formula & symmetry & case & functional & remark & result \\
\hline
reaction Rh(hfac)(CO)2* + O* → Rh(CO)2* + CF3C(O)2CHC(CF3)O* on Rh(100) & - & hfac: hexafluoroacetylacetonate & harmonic transition-state theory on RPBE//rev-vdW-DF2 & only an estimate, as no saddle converged & log10 of the forward rate constant in s⁻¹ at 200 °C, per site at unit coverages 3.4; log10 of the forward rate constant in s⁻¹ at 300 °C, per site at unit coverages 5.1; log10 of the forward rate constant in s⁻¹ at 400 °C, per site at unit coverages 6.3; log10 of the reverse rate coefficient in s⁻¹ per surface site at 300 °C, for unit coverages of the reacting species 10.1 \\
monoclinic HfO2 & P21/c & F on O's site next to La on Hf's site, charge -1, spin 1/2, on the O site with 3 Hf at a mean 2.08 Å, about C1 symmetry, nucleus: Hf with 6 O at 2.07 to 2.28 Å and 1 F at 2.12 Å, with the most spin & DD-PBE0 on HSE06 geometries & hardly checked against measurements for such a metal; this charge is never the stable one; the orbital term is left out, and may be large; the isotropic part lacks core polarization & ¹⁷⁷Hf isotropic hyperfine parameter a$_{iso}$ -4.42 MHz; axial part (A∥ − A$_{iso}$)/2 of the ¹⁷⁷Hf hyperfine tensor 7.64 MHz \\
amorphous oxide with a metal composition of In:Ga:Zn = 3:2:1 & - & O atom (bonded to 2 In, 1 Ga and 1 Zn; 3.12 Å from the defect) at interstitial H (charge +1; as a hydroxyl; nearest metals In at 2.5 Å, In at 2.5 Å, In at 2.6 Å, In at 3.1 Å and Ga at 3.3 Å) & r2SCAN & not checked against measurements; a learned potential made the glass; without the cell's charged background, about 0.2 eV higher per unit of positive charge; with the core hole its sign may differ & initial-state O 1s core-level shift (CLS) from the mean O binding energy in the defect-free film 0.35 eV; initial-state O 1s core-level shift (CLS) from the same atom's binding energy in the pristine structure 0.06 eV \\
beta-trisilicon tetranitride & - & (V$_\text{N}$–Hf$_\text{Si}$) defect complex, 3-fold Si-coordinated N site, mean distance 1.74 Å, total magnetic moment 0 μB for q = -1 and 1 μB for q = -2, metastable configuration for q = -1 & r2SCAN & - & generalized coordinate change ΔQ, charge states -1/-2 1.58 amu^½ Å; largest shift in atomic position between the relaxed -1 and -2 charge states 0.09 Å \\
pristine (101) facet of anatase TiO$_2$ & - & C atom (bonded to 2 H, C and Ga; one of 3 alike) of intact adsorbed GaEt3, at a coverage of 0.86/nm² & HSE06 ΔSCF on r2SCAN+rVV10 geometries & not checked against measurements & C 1s BE shift from C bonded to 2 H, C and Ga in gaseous GaEt3 -1.02 eV \\
OH-terminated α-cristobalite SiO$_2$(101) with 4.9 single Si-OH groups per nm² & - & band of the bend of CH bonded to two C and Ru (the 6th highest in wavenumber of 8 such; one mode per cell) at the reacting site after the step Ru(chd)(CO)3 → Ru(chd)(CO)2* + CO (chd = 1,3-cyclohexadiene), simulation cell of 1.6 nm² & PBEsol & not checked against measurements; the product may have lower forms & IR intensity per cell with the field normal to the surface 0.4 km/mol \\
reaction O2* → 2 O* on Al/Cu-terminated η2-CuAl(001) (axes b < c < a) & - & - & harmonic transition-state theory on r2SCAN+rVV10//rev-vdW-DF2 & the same calculation in rev-vdW-DF2 missed its lab check on barriers; the saddle has no imaginary mode on a rigid slab; it probably has a faster way to split; the saddle is mainly another motion than the bond's breaking & log10 k$_{fwd}$ (s⁻¹) at 200 °C 11.7; log10 k$_{fwd}$ (s⁻¹) at 300 °C 11.9; log10 k$_{fwd}$ (s⁻¹) at 400 °C 11.9; log10 of the reverse rate coefficient in s⁻¹ per surface site at 300 °C, for unit coverages of the reacting species -22.6; log10 of the reactive sticking probability at 300 °C 0.0 \\
CH$_3$CCHC(CH$_3$)O(a) → CH$_3$CCHCCH$_3$(a) + O(a) on the Al-terminated (10-11) face of Ni$_2$Al$_3$ & - & - & harmonic transition-state theory on RPBE//rev-vdW-DF2 & - & log10 k$_{fwd}$ (s⁻¹) at 200 °C 9.0; log10 k$_{fwd}$ (s⁻¹) at 300 °C 9.7; log10 k$_{fwd}$ (s⁻¹) at 400 °C 10.2; log10 of the reverse rate coefficient in s⁻¹ per surface site at 300 °C, for unit coverages of the reacting species -2.9 \\
hydroxylated α-Al2O3(1-102), with 4.1 terminal OH and 4.1 bridging OH per nm² & - & C atom (bonded to 3 H and C) of intact adsorbed EtOH, coverage 0.82 per nm² & HSE06 ΔSCF on r2SCAN+rVV10 geometries & not checked against measurements & C 1s binding energy shift referenced to gas-phase ethanol (C bonded to 3 H and C) -0.39 eV \\
clean (110) facet of RuO$_2$ & - & ordered monolayer of the thiol C18H38S (R-SH → RS* + H*, R = octadecyl, H* on a surface anion), packing density 5.1 molecules/nm², 2 per supercell & r2SCAN+rVV10 on rev-vdW-DF2 geometries & not checked against measurements; r2SCAN+rVV10's magnetism here may be an artefact & φ (uncoated substrate) 5.61 eV \\
conversion of surface-bound CH$_3$CH(CH$_3$)OH to surface-bound CH$_3$CH(CH$_3$)O and one H adatom on Ru(0001) with acac preadsorbed at an areal density of 2.5 nm⁻² & - & 1.59 nm² cell, acac: acetylacetonate & optB88-vdW//rev-vdW-DF2 & the same calculation in rev-vdW-DF2 missed its lab check on clean surfaces' barriers; the barrier may be too high, as the path starts above the reactants' lowest state; the clean surface's cell may differ in width & transition-state destabilization relative to the clean surface, both energies referenced to the gas (positive = less stable) 0.00 eV \\
amorphous In-Ga oxide (In:Ga = 1:5) & - & 12 non-hydroxyl O atoms (those within 4 Å of the defect) at interstitial H (charge -1; as a hydroxyl; nearest metals Ga at 2.3 Å, Ga at 2.5 Å, Ga at 2.6 Å, Ga at 2.7 Å and Ga at 2.9 Å) & r2SCAN & not checked against measurements; a learned potential made the glass; metals trap two of the electrons, and in HSE06 such forms are almost never as stable as charge +1; includes a lasting rearrangement of the glass; without the cell's charged background, about 0.2 eV higher per unit of positive charge & average initial-state O 1s BE shift vs. the same atoms in the defect-free cell -0.23 eV \\